Computed values

[HSE] Cs₂TlUCl₈ in P2/m, monoclinic: calculated band gap Eg = 1.46 eV
[r²SCAN] Mg₄NiIn in Immm, orthorhombic: cell volume per atom = 20.1 Å³ per atom
[r²SCAN+rVV10] EuAgBi in P6₃/mmc, hexagonal (remark: metallic, and in good metals electrons carry most of the heat): ratio of bulk to shear moduli (K/G) = 1.69, longitudinal speed of sound = 2.96 km s⁻¹, vt = 1.70 km s⁻¹, average elastic wave velocity vm = 1.89 km s⁻¹, characteristic Debye temperature Θ = 186 K, κph,min = 0.39 W/mK
[r²SCAN+rVV10] Ca₂CuO₂Br₂ in I4/mmm, tetragonal: ratio of bulk to shear moduli (K/G) = 1.42, longitudinal speed of sound = 4.48 km s⁻¹, vt = 2.70 km s⁻¹, average elastic wave velocity vm = 2.98 km s⁻¹, characteristic Debye temperature Θ = 338 K, κph,min = 0.80 W/mK
[r²SCAN] Y4FeSn in P-1: Fe atomic magnetic moment μ(Fe) = 2.47 Bohr magnetons, Sn atomic magnetic moment μ(Sn) = -0.05 Bohr magnetons
[r²SCAN+rVV10] Hg₃Se₂S in Cc, monoclinic: modulus of elasticity in shear = 12.7 GPa, E = 35.3 GPa, Poisson's coefficient ν = 0.39, crystal density = 7.88 g/cc, bulk modulus of elasticity = 55.8 GPa, universal anisotropic index = 1.7
[r²SCAN shifted to the HSE06 gap] Pr3AsS5Cl2 in Cc (remark: 4f levels left out): direct absorption onset at α = 1 μm⁻¹ = 3.17 eV, calculated onset energy in excess of the band gap Eg = 0.04 eV, direct absorption onset at α = 10 μm⁻¹ = 3.69 eV, linear absorption coefficient (direct transitions, 589 nm) = 0.00 per μm, ideal solar conversion efficiency of a 0.5 micron thick PV cell without phonon-assisted absorption = 2.9 %
[r²SCAN] Sc₂MoNi₉ in P4/mmm, tetragonal: density of states at the Fermi level = 0.32 per eV per atom
[r²SCAN+rVV10] HfPoSe₄ in P2/m, monoclinic: formation energy per atom = -0.81 eV/atom
[r²SCAN] ScCr₂Ga₄ in I4/mmm, tetragonal: per-atom electron population of the occupied Sc(3d) states = 1.9, normalized first moment of the occupied Sc 3d projected density of states about EF = -1.91 eV, per-atom electron population of the occupied Cr(3d) states = 5.0, normalized first moment of the occupied Cr 3d projected density of states about EF = -2.57 eV, per-atom electron population of the occupied Ga(4s) states = 1.0, normalized first moment of the occupied Ga 4s projected density of states about EF = -7.40 eV
[r²SCAN+rVV10] Sc₂BiTe in R3̄m, rhombohedral: density of states at the Fermi energy including spin-orbit interaction = 0.55 per eV per atom
[r²SCAN] La2Ni4ZnSi3 in P-4m2: per-atom electron population of the occupied La(5d) states = 2.4, normalized first moment of the occupied La 5d projected density of states about EF = -2.83 eV, per-atom electron population of the occupied La(4f) states = 0.2, normalized first moment of the occupied La 4f projected density of states about EF = -1.91 eV, per-atom electron population of the occupied Ni(3d) states = 8.9, normalized first moment of the occupied Ni 3d projected density of states about EF = -2.04 eV